Computed values

We ran r2SCAN with HSE06 band edges on Cu vacancy in Cu2In2Se3S (C2) and found that its (0/-) thermodynamic transition level above the valence band edge is 0.04 eV and its (0/-) thermodynamic transition level below the conduction band edge is 0.84 eV. We ran r2SCAN+rVV10 with HSE06 band edges on a Se-site vacancy in ordered W0.5Mo0.5SeS (P-6m2, #187) and found that its (0/-) thermodynamic transition level above the valence band edge is 1.24 eV and its (0/-) thermodynamic transition level below the conduction band edge is 0.02 eV. We ran DD-RSH-CAM on a Sn-on-In substitution in ordered In0.75Al0.25Sb (I-42m, #121) (crystallographic site 4d, (x, y, z) = (0, 0.5, 0.25)) and found that its (+/0) thermodynamic transition level above the valence band edge is 0.91 eV and its (+/0) thermodynamic transition level below the conduction band edge is 0.00 eV. We ran r2SCAN+rVV10 with HSE06 band edges on Ge on S's site in 2H-WS2 (P63/mmc) and found that its (0/-) thermodynamic transition level above the valence band edge is 0.04 eV, its (0/-) thermodynamic transition level below the conduction band edge is 1.54 eV, its (-/2-) thermodynamic transition level above the valence band edge is 1.03 eV and its (-/2-) thermodynamic transition level below the conduction band edge is 0.55 eV.